First-principles data

| compound | system | theory | remark | share of the carriers on layer 3 from the bottom with 1×10¹³ holes per cm² | share of the carriers on layer 4 from the bottom with 1×10¹³ holes per cm² | share of the carriers on layer 1 from the bottom with 0.3×10¹³ holes per cm² | share of the carriers on layer 2 from the bottom with 0.3×10¹³ holes per cm² | share of the carriers on layer 3 from the bottom with 0.3×10¹³ holes per cm² | share of the carriers on layer 4 from the bottom with 0.3×10¹³ holes per cm² |
|---|---|---|---|---|---|---|---|---|---|
| MoS$_{2}$ (4 ML, layer sequence AbA BcB AbA BcB) | sites labeled bottom to top, uppercase for anions, carriers induced equally by top and bottom gates, Fermi-Dirac occupations at 300 K, frozen geometry | r2SCAN+rVV10 | not checked against measurements | 0.35 | 0.12 | 0.11 | 0.42 | 0.36 | 0.10 |
| WS$_{2}$ (4 ML, layer sequence AbA BcB AbA BcB) | sites labeled bottom to top, uppercase for anions, carriers induced equally by top and bottom gates, Fermi-Dirac occupations at 300 K, frozen geometry | rev-vdW-DF2 | not checked against measurements | 0.35 | 0.12 | 0.11 | 0.43 | 0.36 | 0.10 |
| 4-layer stack of H-MoTe2 in AbA BcB AbA BcB stacking | sites labeled bottom to top, uppercase for anions, carriers induced equally by top and bottom gates, Fermi-Dirac occupations at 300 K, frozen geometry | rev-vdW-DF2 with spin-orbit coupling | not checked against measurements | 0.10 | 0.39 | 0.09 | 0.42 | 0.11 | 0.38 |